Calculated properties

* LaY4Ag (space group P4/mmm), (101) facet, 10.4 Å film: rev-vdW-DF2 electronic density of states near the Fermi level (within about 0.2 eV) 1.604 states/eV per atom
* Ca8PtIn2 (space group P-1), silver incorporated on the indium sublattice, 1 in 6: r²SCAN electronic density of states near the Fermi level (within about 0.4 eV) 0.713 states/eV per atom
* Mg6TiO8 (space group Fm-3m), Sb substituting for Mg, 1 in 24: GGA-PBEsol (remark: doubtful) total spin moment ms of the cell 1 μ_B
* Pd12In3Sb (space group P4/mmm): r2SCAN+SOC electronic density of states near the Fermi level (within about 0.4 eV) 0.589 states/eV per atom